DFT results

## Mg$_{6}$Pd$_{3}$Sn [Cmmm, #65]
DFT (r2SCAN) results
minimum over directions of the r2SCAN phonon-limited resistivity ρ at 300 K: 10.61 μΩ cm

## Al$_{4}$Zr$_{3}$O$_{12}$ [P4/nbm, #125]
DFT (r2SCAN) results
cell volume per atom: 12 Å^3/atom

## Ca$_{2}$Al$_{3}$Zr$_{14}$N$_{19}$ [P3m1, #156]
DFT (r2SCAN) results
spectral width of the transparent region above the lowest plasmon frequency: 0.31 eV
bandwidth of hyperbolic dispersion: 0.11 eV
C*: 65
lightness L*: 91
CIE a*: -12
b*: 64

## VMo$_{2}$Tc [Fm$\bar{3}$m, #225]
DFT (r2SCAN) results
bulk elastic modulus: 268 GPa